| crystal | symmetry | system | functional | remark | result |
|---|---|---|---|---|---|
| GeVO2 (01-12) | #166 | O termination above GeV | r2SCAN | - | work function 3.9 eV |
| diamond cubic Si | Fd-3m | P on Si's site next to interstitial Si | HSE06 | P_Si–Si_i(+1) has rearranged away from the named sites; shallow levels aren't counted | highest stable charge 1 e |
| Ta3NbC4 | Cmmm | (110) surface, ending in half a plane of TaNb over 2 C | r2SCAN | - | surface energy 3.6 J/m2 |
| intermetallic Co8Pt3 (31-2) | #12 | Co8Pt3 termination above Co8Pt3 | r2SCAN | - | outer atoms move out from slab middle (Co) -0.09 Å; outer atoms move out from slab middle (Pt) 0.06 Å |
| intermetallic TiBi | #129 | - | r2SCAN+rVV10 | - | nearest neighbours (Ti–Ti) 2.88 Å; nearest neighbours (Ti–Bi) 2.93 Å |
| VWO4 (vanadium tungsten oxide) | #109 | (110) facet, 2 O termination above VW | r2SCAN+U | - | calculated gap at face 0.56 eV |
| Sr4Ca3Mg | P4/mmm | (001) surface, ending in Sr over Ca, Sr, Ca, Sr and Mg and, on the other side, ending in Ca over Sr and Mg | r2SCAN | - | mean surface energy 0.43 J/m²; mean tensile surface stress averaged over directions 0.3 N/m |
| HfAl2Ge (hafnium aluminum germanide) | #139 | (112) facet, HfAl2Ge termination above HfAl2Ge | r2SCAN | - | surface energy 1.1 J/m2 |
| half-Heusler CoHfSb | - | oxygen substituting for antimony (O_Sb), in the growth that favours it most | r2SCAN with HSE06 band edges | further charges may be stable | formation energy with Fermi level in mid gap 6.02 eV |
| intermetallic Ca2Co | #12 | - | r2SCAN+rVV10 | - | layer spacing in the crystal 7.48 Å; shortest contact between layers 3.95 Å |
| intermetallic YPdIn | #189 | neutral missing indium atom (v_In), In-rich | r2SCAN | ends as Pd on In's site beside a vacancy of Pd | unrelaxed formation energy 2.33 eV; change of net moment 0.0 μB |
| Gd0.125Y0.875VO3 | #62 | configurationally random alloy | r2SCAN+U | - | mean nearest neighbour distances (Gd–O) 2.45 Å; mean nearest neighbour distances (Y–O) 2.43 Å |
| niobium nitride (NbN) | #109 | (001) facet, Nb termination above N, from the bulk band edges | r2SCAN | - | electron affinity 4.7 eV |
| W2Ag3Na3O6F6 | #148 | nickel substituting for tungsten (Ni_W) | HSE06 | - | transition level above valence band (-2/-3) 2.42 eV; transition level below conduction band (-2/-3) 1.60 eV; transition level above valence band (-3/-4) 3.51 eV; transition level below conduction band (-3/-4) 0.51 eV |
| monoclinic hafnium oxide | #14 | copper at an interstitial site next to sulfur substituting for oxygen (Cu_i–S_O) | HSE06 | a level of S_O–Cu_i may be missing | transition level above valence band (+4/+2) 1.51 eV; transition level below conduction band (+4/+2) 4.18 eV; transition level above valence band (+2/+1) 2.12 eV; transition level below conduction band (+2/+1) 3.57 eV; transition level above valence band (+1/-1) 4.76 eV; transition level below conduction band (+1/-1) 0.93 eV |
| ScGeSbO6 | #102 | arsenic substituting for germanium (As_Ge), in the growth that favours it most | r2SCAN with HSE06 band edges | - | formation energy with Fermi level in mid gap 0.09 eV |
| magnesium thioaluminate (MgAl2S4) | #166 | (0001) facet, S termination above Al, from the bulk band edges | r2SCAN+rVV10 | - | ionization potential 5.6 eV |
| HfNa2Si2O7 | #2 | self-trapped hole polaron | r2SCAN | - | trapping energy 1.02 eV; level above valence band 2.69 eV; distortion energy 1.67 eV; hopping barrier 0.51 eV |
| ScMgAu2Si2 (scandium magnesium gold silicide) | #187 | (0001) facet, a half layer of Mg termination above Au | r2SCAN | - | surface energy 1.1 J/m2 |
| tulameenite (CuPt2Fe) | - | (001) facet, a half layer of FeCu termination above 2 Pt | r2SCAN | - | outer atoms move out from slab middle (Fe) -0.30 Å; outer atoms move out from slab middle (Cu) -0.24 Å |
| La2ScAlO6 | P21/c | N on O's site, site 4e at 0.33 0.23 0.04 | HSE06 | further charges may be stable | transition level above valence band (+3/+2) 1.38 eV; transition level below conduction band (+3/+2) 4.52 eV; transition level above valence band (+2/0) 1.52 eV; transition level below conduction band (+2/0) 4.39 eV; transition level above valence band (0/-1) 2.04 eV; transition level below conduction band (0/-1) 3.86 eV |
| Mg5Al7O16 | P2/m | (010) surface, ending in 2 O over 2 Al | r2SCAN | - | work function 7.2 eV |
| LiBa2ReN4 (lithium barium rhenium nitride) | #11 | (100) facet, 2 N termination above Ba | r2SCAN | - | outer atoms move out from slab middle (N) -0.16 Å |
| lithium phosphate (Li3PO4) | #62 | (210) facet, Li termination above O and Li, from the bulk band edges | r2SCAN | - | electron affinity -0.4 eV |
| Ag3NSeO3 | #161 | carbon substituting for oxygen (C_O) | r2SCAN with HSE06 band edges | - | zero phonon line (hole capture at charge 0) 1.01 eV; relaxation energy (hole capture at charge 0) 0.24 eV; mean phonon energy (hole capture at charge 0) 49 meV; classical barrier to nonradiative capture (hole capture at charge 0) 0.61 eV; emission peak if radiative (hole capture at charge 0) 0.77 eV; emission width at 300 K (hole capture at charge 0) 0.30 eV |
| Pb0.255Mg0.745S | Fm-3m | random alloy | HSE06 | - | calculated band gap with spin-orbit coupling 2.20 eV |
| Ruddlesden–Popper Co3La4O10 | #14 | - | r2SCAN | - | magnetic moment 0.3 μB/atom |
| ordered Hf0.5Zr0.5O2 | #7 | hydrogen at an interstitial site next to a missing oxygen atom (H_i–v_O), an ordered alloy | PBE0 | - | transition level above valence band (-1/-2) 5.58 eV; transition level above valence band (-2/-3) 5.78 eV |
| hexagonal lanthanum oxide | - | vanadium interstitial migration, q = +2, unpaired electrons: 3 | r2SCAN | The lowest form's or the saddle's largest moves, in the smaller cell and then in HSE06, add up to over 0.8 Å, so HSE06's value is less sure | migration barrier (within the (0 0 1) plane) 1.83 eV; upper bound on the migration barrier (in all three dimensions) 2.90 eV |
| Ag2AsPSe4 (1-10) | #1 | Ag termination above Se, from the bulk band edges | HSE06 | - | ionization potential 6.0 eV |
| AgCd2InSe4 (silver cadmium indium selenide) | #121 | yttrium substituting for cadmium (Y_Cd), in the growth that favours it most | r2SCAN+rVV10 with HSE06 band edges | - | formation energy with Fermi level in mid gap 0.88 eV |
| intermetallic Ba2Pd4In3Sn (101) | #115 | Ba termination above PdSn | r2SCAN | - | work function 2.7 eV |